CaTi₂F₁₀ in #5, (001) face, terminated by half a layer of F, with F and TiF beneath; r2SCAN; γ_surf 0.17 J m⁻²
Ti₈Al₄CO₃ in #164, (0001) face, Al-terminated, with Ti, O, Ti, Al, Ti, O, Ti, Al and Ti beneath and, on the other side, Ti-terminated, with C beneath; r2SCAN; mean specific surface energy 2.23 J m⁻²; average of the principal surface stresses (mean of both faces, tension positive) 3.0 N/m